Al₂GaSb₃ (P3m1) by r2SCANh → calculated direct band gap 1.185 eV
AlGa₂ScO₆ (R3), +1.2% shear strain between [11-20] and [1-100] by DFT (PBE) (remark: doubtful) → directionally averaged hole effective mass (harmonic mean) 2.157 m0